{"formula": "TiGe", "sg": "Pnma", "xc": "r2SCAN", "ρ [g cm⁻³]": 6.27, "signed distance to the hull of all other phases (positive above) [meV atom⁻¹]": 36, "E_coh [eV/atom]": 4.90, "D(E_F) [per eV per atom]": 0.22, "lab value": "TiGe (orthorhombic, Pmm2): density 5.86 g/cm³"}
{"formula": "Ca3MgTe4", "sg": "P4/mmm", "xc": "r2SCAN+rVV10", "ρ [g cm⁻³]": 4.44, "signed distance to the hull of all other phases (positive above) [meV atom⁻¹]": 36, "E_coh [eV/atom]": 3.98}
{"formula": "Ca3SnSe4", "sg": "Pm-3m", "xc": "r2SCAN+rVV10", "ρ [g cm⁻³]": 4.42, "signed distance to the hull of all other phases (positive above) [meV atom⁻¹]": 14, "E_coh [eV/atom]": 4.47}
{"formula": "Y3Pd3InAl2", "sg": "Amm2", "xc": "r2SCAN+rVV10", "ρ [g cm⁻³]": 6.86, "signed distance to the hull of all other phases (positive above) [meV atom⁻¹]": 12, "E_coh [eV/atom]": 4.95, "D(E_F) [per eV per atom]": 0.68}
{"formula": "Ag2CdSnSe3S", "sg": "Cm", "xc": "r2SCAN", "ρ [g cm⁻³]": 5.49, "E_coh [eV/atom]": 2.99}
{"formula": "Zn2GeSiP4", "sg": "I-4", "xc": "r2SCAN", "ρ [g cm⁻³]": 3.80, "signed distance to the hull of all other phases (positive above) [meV atom⁻¹]": 0, "E_coh [eV/atom]": 3.48}
{"formula": "Cs16TlAg7Nd8Br48", "sg": "Fm-3m", "xc": "HSEsol", "ρ [g cm⁻³]": 4.54, "signed distance to the hull of all other phases (positive above) [meV atom⁻¹]": 27}
{"formula": "Ni2Pd13", "sg": "P-1", "xc": "r2SCAN", "ρ [g cm⁻³]": 11.43, "signed distance to the hull of all other phases (positive above) [meV atom⁻¹]": 12, "E_coh [eV/atom]": 4.17, "D(E_F) [per eV per atom]": 1.05}
{"formula": "calcium dodecaboride", "sg": "Fm-3m", "xc": "r2SCAN+rVV10", "ρ [g cm⁻³]": 2.67, "signed distance to the hull of all other phases (positive above) [meV atom⁻¹]": 104, "E_coh [eV/atom]": 6.14, "D(E_F) [per eV per atom]": 0.02}
{"formula": "Nd2Ga2Se", "sg": "R-3m", "xc": "r2SCAN", "ρ [g cm⁻³]": 6.94, "signed distance to the hull of all other phases (positive above) [meV atom⁻¹]": -61, "D(E_F) [per eV per atom]": 0.27}
{"formula": "Na2Al2Si3O10·3H2O", "sg": "Cc", "xc": "r2SCAN", "ρ [g cm⁻³]": 2.29, "signed distance to the hull of all other phases (positive above) [meV atom⁻¹]": 28, "E_coh [eV/atom]": 5.16, "lab value": "Na2Al2Si3O10(H2O)3 (paranatrolite): density 2.2 g/cm³ (calculated from X-ray cell)"}
{"formula": "AuAsO4", "sg": "C2/c", "xc": "r2SCAN", "ρ [g cm⁻³]": 6.04, "signed distance to the hull of all other phases (positive above) [meV atom⁻¹]": -42, "E_coh [eV/atom]": 3.70}
{"formula": "Ag2HgSnSe2S2", "sg": "C2", "xc": "r2SCAN+rVV10", "ρ [g cm⁻³]": 6.11, "signed distance to the hull of all other phases (positive above) [meV atom⁻¹]": 29, "E_coh [eV/atom]": 3.04}
{"formula": "Na2Cu5Si4O14", "sg": "P-1", "xc": "r2SCAN+U", "ρ [g cm⁻³]": 3.94, "signed distance to the hull of all other phases (positive above) [meV atom⁻¹]": 13}
{"formula": "RuCd8Ge7P16", "sg": "I-4", "xc": "r2SCANh", "ρ [g cm⁻³]": 4.69, "signed distance to the hull of all other phases (positive above) [meV atom⁻¹]": 68}
{"formula": "CdZr(AsO4)2", "sg": "I-4m2", "xc": "r2SCAN", "ρ [g cm⁻³]": 5.44, "signed distance to the hull of all other phases (positive above) [meV atom⁻¹]": 12, "E_coh [eV/atom]": 4.91}